Simulation summary

With DFT (PBEsol), we obtain for full-Heusler LiPd<sub>2</sub>Ge (uniaxial [001] strain of -1%) (remark: without LO-TO splitting) a highest-frequency Γ mode without LO–TO splitting of 405 cm-1.